DFT results

Crystal	Space group	System	Theory	Highest local vibrational mode (LVM) frequency with only this atom allowed to move [cm-1]	Single-atom vibrational frequency along the axis of intermediate stiffness with all other atoms frozen [cm-1]	Einstein wavenumber along the softest principal axis (all other atoms fixed) [cm-1]
4H-SiC	P63mc	F on C's site next to a vacancy of C, 4H polytype, charge +3, C1 symmetry, atom: the defect's F, with 2 Si as neighbours	r2SCAN meta-GGA	312	258	203
diamond cubic silicon	-	B-Mn pair (B$_{Si}$–Mn$_{i}$), charge +1, C3v symmetry, atom: the defect's B, with 4 Si and 1 Mn as neighbours	r2SCAN meta-GGA	621	462	459